DFT results

According to r²SCAN+rVV10, NiF3 (nickel trifluoride) [R-3, no. 148] has a maximum local moment m_max of 1.57 Bohr magnetons, a magnetization of 0.28 T and an energetic preference for ferromagnetism over the lowest-lying alternative ordering of 11 meV per magnetic atom.